Calculated properties

When Nb$_2$Mo$_4$IrPt [Pm] is calculated with DFT-LDA, the lattice constant a is 4.979 Å, the lattice constant b is 4.966 Å, the lattice constant c is 4.991 Å, the density is 12.88 g/cm³, the mean distance to the nearest neighbour is 2.537 Å and the β of the conventional cell is 90.28 °. When InB$_4$Sb$_5$ [Cm] is calculated with PET-OMat-S (machine-learned potential) (remark: without LO-TO splitting), the highest zone-center phonon frequency is 550 cm-1.